Computed values

GeZn₄O₅ [R3m, no. 160] by DFT (PBE) => atomic volume 13 Å3/atom